Calculated properties

PBEsol on HSE06 geometries run on monoclinic hafnium dioxide (P21/c, monoclinic), Ta(Hf)-Ca(Hf), charge -2, spin 1/2, about C1 symmetry, nucleus: Ta with 7 O at 1.96 to 2.26 Å, part of the defect and with the most spin (remark: transition-metal guests' couplings missed their lab check; the orbital term is left out, and may be large; the isotropic part lacks core polarization) finished: dipolar hyperfine coupling constant of ¹⁸¹Ta (T in A∥ = a_iso + 2T) = -60.2 MHz